Simulation summary

According to r2SCAN meta-GGA, LaPdPt [Imma] has a reflectance at 450 nm of 51 %, a reflectance at 550 nm of 50 %, a reflectance at 633 nm of 57 % and a reflectance at 650 nm of 57 %. According to r2SCAN meta-GGA, CaNiSi2 [P63/mmc] has a reflectance at 450 nm of 36 %, a reflectance at 550 nm of 40 %, a reflectance at 633 nm of 44 % and a reflectance at 650 nm of 44 %. At the r2SCAN meta-GGA level, Na2Ag3Zn [R-3m] shows a reflectance at 450 nm of 83 %, a reflectance at 550 nm of 84 %, a reflectance at 633 nm of 84 % and a reflectance at 650 nm of 84 %. At the r2SCAN meta-GGA level, ScAgAuIn [F-43m] shows a reflectance at 450 nm of 47 %, a reflectance at 550 nm of 53 %, a reflectance at 633 nm of 61 % and a reflectance at 650 nm of 63 %.